First-principles data

Fe5Ni2 (#12) by DFT (r2SCAN) => density 8.12 g/cm³, energy above competing phases 34 meV/atom, cohesive energy 4.70 eV/atom, states at Fermi level 0.73 per eV per atom
ZrNiAu (#107) by RPA on RPBE's orbitals, for r2SCAN's lowest face => surface energy by the RPA 1.80 J/m²
chalcopyrite LiInTe2 by DFT (r2SCAN) => density 4.69 g/cm³, energy above competing phases -39 meV/atom, cohesive energy 2.91 eV/atom [observed: density = 4.87 g/cm³ (tetragonal)]
Sr4Zr3TiO12 (#2) by DFT (r2SCAN) => formation energy -3.54 eV per atom